First-principles data

With ωB97M-V//ωB97X-D3(BJ), we obtain for the dissociation of gas-phase Mo(O)H$_2$⁺ into Mo(O)H⁺ and H (remark: not checked against measurements) a dissociation energy (T = 0 K) of 2.51 eV.